GaS, sheet, +1.5% uniaxial strain in its plane, at right angles to a shortest lattice vector, other dimensions held
functional: HSE06@PBE
electron affinity: 3.51 eV

BiSbSeTe2, sheet, on the lattice of InSbSeTe2
functional: DFT-PBE
remark: doubtful
electron affinity: 4.30 eV

SnAsSe3, sheet, +4.8% uniaxial strain in its plane, at right angles to a shortest lattice vector
functional: DFT-PBEsol
electron affinity: 4.58 eV

ordered BiSbTe1.5Se1.5, 2D sheet, biaxially strained in plane by +1.6%
functional: DFT (LDA)
electron affinity: 5.17 eV

ZrTiSn2S8, sheet, +1.5% biaxial strain in its plane
functional: DFT-PBEsol
electron affinity: 5.84 eV

ordered In0.5Ga0.5S0.25Se0.75, 2D sheet
functional: PW91
remark: doubtful
electron affinity: 4.53 eV

ordered Hf0.5Zr0.5PI0.5Cl0.5, 2D sheet
functional: DFT-PBEsol
electron affinity: 4.52 eV

AlI3, sheet
functional: DFT (r2SCAN)
electron affinity: 3.59 eV

O2S3SeTiZr, 2D sheet, biaxially strained in plane by +2%
functional: DFT (LDA)
remark: doubtful
electron affinity: 4.79 eV

ordered BiSbSe0.5Te2.5, 2D sheet, +3% uniaxial strain along the shortest lattice vector, other dimensions fixed
functional: DFT-PBEsol
electron affinity: 4.76 eV

GaSbSe2Te, 2D sheet, biaxially strained in plane by +4.5%
functional: HSE06@PBE
remark: doubtful
electron affinity: 5.44 eV

Bi2GeS2Te2, 2D sheet
functional: hybrid DFT (HSE06)
remark: doubtful: the step to a band edge, which was taken from another method's bands, may not hold here
electron affinity: 5.07 eV

ordered MoSe1.5S0.5, 2D sheet
functional: revPBE
remark: doubtful
electron affinity: 4.03 eV

NbReS2Te2, 2D sheet, biaxially strained in plane by +3.6%
functional: DFT-PBE
remark: doubtful
electron affinity: 3.93 eV

MgS2Sn, 2D sheet, uniaxial Δa/a_0 = +1%, with a the shortest lattice vector
functional: PBE+rVV10L
remark: doubtful
electron affinity: 4.61 eV

tungsten(IV) telluride (WTe2), 2D sheet, uniaxial strain of -0.8% in the sheet plane, transverse to the shortest primitive vector
functional: DFT-PBEsol
electron affinity: 3.48 eV

BiGa2SbTe6, 2D sheet, biaxially strained in plane by +1.5%
functional: DFT-PBE
remark: doubtful
electron affinity: 4.60 eV

Al6SSe5, 2D sheet, biaxially strained in plane by +1%
functional: DFT-PBEsol
electron affinity: 3.98 eV

GeSe, sheet, +1.5% biaxial strain in its plane
functional: HSE06@PBE
electron affinity: 3.26 eV

gallium monotelluride (GaTe), 2D sheet
functional: DFT-PBEsol
remark: doubtful
electron affinity: 3.85 eV

B2NP, 2D sheet, biaxially strained in plane by -3%
functional: DFT (r2SCAN)
electron affinity: 2.80 eV

platinum(IV) selenide (PtSe2), 2D sheet, uniaxial strain of +1.2% in the sheet plane, transverse to the shortest primitive vector
functional: hybrid DFT (HSE06)
electron affinity: 4.22 eV

molybdenum(IV) sulfide (MoS2), 2D sheet
functional: SCAN
electron affinity: 4.41 eV

Al5Ga3Te4Se4, sheet, +1.6% biaxial strain in its plane
functional: DFT-PBEsol
remark: doubtful
electron affinity: 4.02 eV